Computed values

Calculations on a random solid solution of Ti<sub>x</sub>Zr<sub>1−x</sub>S<sub>2</sub> (x = 0.359) (P-3m1, No. 164) with hybrid DFT (HSE06) yield a band gap from the valence band maximum to the conduction band edge near k = (0, 0.35, 0.33) of 1.46 eV.
With hybrid DFT (HSE06), we obtain for a Br vacancy in Hg<sub>2</sub>PBrCl (C2/m, No. 12) a transition level (+1/-1) above E<sub>v</sub> of 2.00 eV and a transition level (+1/-1) below E<sub>c</sub> of 0.14 eV.